{"formula": "BeCd₂MgS₄", "sg": "Pc, #7", "xc": "r²SCAN+rVV10", "density [g/cm³]": 3.78, "energy above competing phases [meV/atom]": 34, "cohesive energy [eV/atom]": 3.68}
{"formula": "CaSi2S5", "sg": "Cmce", "xc": "DFT (r2SCAN)", "density [g/cm³]": 2.14, "energy above competing phases [meV/atom]": 26, "cohesive energy [eV/atom]": 4.45}
{"formula": "Rh₂TeZn", "sg": "Fm-3m, #225", "xc": "r²SCAN+rVV10", "density [g/cm³]": 10.76, "energy above competing phases [meV/atom]": 271, "cohesive energy [eV/atom]": 4.11, "states at Fermi level [per eV per atom]": 0.88}
{"formula": "ScInAl2O6", "sg": "P21/m", "xc": "DFT (r2SCAN)", "density [g/cm³]": 5.39, "energy above competing phases [meV/atom]": 35, "cohesive energy [eV/atom]": 6.11}
{"formula": "AsNb₇NiO₃₂V₇", "sg": "P1, #1", "xc": "r²SCAN+U", "density [g/cm³]": 5.40, "energy above competing phases [meV/atom]": 48}
{"formula": "C₂HfLu", "sg": "R-3m, #166", "xc": "DFT (r2SCAN)", "density [g/cm³]": 11.63, "energy above competing phases [meV/atom]": 118, "cohesive energy [eV/atom]": 7.16, "states at Fermi level [per eV per atom]": 0.43}
{"formula": "AuGe₄Pt₃ScTi₃", "sg": "Pmm2, #25", "xc": "DFT (PBEsol)", "density [g/cm³]": 9.76, "energy above competing phases [meV/atom]": 38}
{"formula": "BaZr2RuGe", "sg": "P4/nmm", "xc": "DFT (PBEsol)", "density [g/cm³]": 6.58, "energy above competing phases [meV/atom]": 157, "states at Fermi level [per eV per atom]": 0.93}
{"formula": "Fe5Si3", "sg": "P63/mcm", "xc": "DFT (r2SCAN)", "density [g/cm³]": 6.63, "energy above competing phases [meV/atom]": 6, "cohesive energy [eV/atom]": 4.91, "states at Fermi level [per eV per atom]": 0.58, "lab value": "density 6.55 g/cm³ (hexagonal)"}
{"formula": "Bi₂Nb₁₄Sn₃", "sg": "P4mm, #99", "xc": "r²SCAN+rVV10", "density [g/cm³]": 8.52, "energy above competing phases [meV/atom]": 211, "cohesive energy [eV/atom]": 5.78, "states at Fermi level [per eV per atom]": 0.87}
{"formula": "pre-perovskite PbTiO3", "sg": "I4/m", "xc": "DFT (r2SCAN)", "density [g/cm³]": 6.84, "cohesive energy [eV/atom]": 5.74, "lab value": "PbTiO3 (macedonite, tetragonal, P4mm): density 7.82 g/cm³ (natural mineral)"}
{"formula": "CdCu₄FeIn₂Te₈", "sg": "P-4, #81", "xc": "DFT (r2SCAN)", "density [g/cm³]": 5.96, "energy above competing phases [meV/atom]": 37, "cohesive energy [eV/atom]": 3.03, "states at Fermi level [per eV per atom]": 0.25}
{"formula": "Cu₂₉S₄", "sg": "P4mm, #99", "xc": "r²SCAN+rVV10", "density [g/cm³]": 7.91, "energy above competing phases [meV/atom]": 37, "cohesive energy [eV/atom]": 4.04, "states at Fermi level [per eV per atom]": 0.37}
{"formula": "S₂ScSeY", "sg": "Pnma, #62", "xc": "DFT (r2SCAN)", "density [g/cm³]": 4.07, "energy above competing phases [meV/atom]": 25, "cohesive energy [eV/atom]": 5.53}
{"formula": "CuGaPt₂", "sg": "P4/mmm, #123", "xc": "DFT (r2SCAN)", "density [g/cm³]": 15.57, "energy above competing phases [meV/atom]": 6, "cohesive energy [eV/atom]": 5.02, "states at Fermi level [per eV per atom]": 0.19}
{"formula": "IrMo₆O₁₆Sc", "sg": "Immm, #71", "xc": "r²SCAN+U", "density [g/cm³]": 6.47, "energy above competing phases [meV/atom]": 37, "states at Fermi level [per eV per atom]": 0.16}
{"formula": "N₄Si₂W", "sg": "P6₃/mmc, #194", "xc": "r²SCAN+rVV10", "density [g/cm³]": 6.88, "energy above competing phases [meV/atom]": -77, "cohesive energy [eV/atom]": 6.49}
{"formula": "Al₅SiTi₂", "sg": "P-4m2, #115", "xc": "DFT (r2SCAN)", "density [g/cm³]": 3.55, "energy above competing phases [meV/atom]": -4, "cohesive energy [eV/atom]": 4.44, "states at Fermi level [per eV per atom]": 0.27}
{"formula": "Pt2ZnAl", "sg": "P4/mmm", "xc": "DFT (r2SCAN)", "density [g/cm³]": 14.05, "energy above competing phases [meV/atom]": 16, "cohesive energy [eV/atom]": 4.97, "states at Fermi level [per eV per atom]": 0.22}
{"formula": "Zr33PdAu11C30", "sg": "P-3", "xc": "DFT (r2SCAN)", "density [g/cm³]": 8.79, "energy above competing phases [meV/atom]": 46, "cohesive energy [eV/atom]": 6.96, "states at Fermi level [per eV per atom]": 0.38}
{"formula": "pyrochlore Ge₂Lu₂O₇", "xc": "DFT (r2SCAN)", "density [g/cm³]": 8.53, "energy above competing phases [meV/atom]": -41, "cohesive energy [eV/atom]": 6.14}
{"formula": "Zr5Sb3O", "sg": "P63/mcm", "xc": "DFT (r2SCAN)", "density [g/cm³]": 7.88, "cohesive energy [eV/atom]": 5.55, "states at Fermi level [per eV per atom]": 0.411}
{"formula": "Mo₈Nb₁₂Pd₇S₃₂Sc₂Se₈", "sg": "R3m, #160", "case": "no spin", "xc": "DFT (r2SCAN)", "density [g/cm³]": 5.62, "cohesive energy [eV/atom]": 5.02, "states at Fermi level [per eV per atom]": 0.281}
{"formula": "Bi₅CsNi₄Te₂Y₆", "sg": "R-3m, #166", "xc": "r²SCAN+rVV10", "density [g/cm³]": 7.53, "cohesive energy [eV/atom]": 4.56, "states at Fermi level [per eV per atom]": 0.086}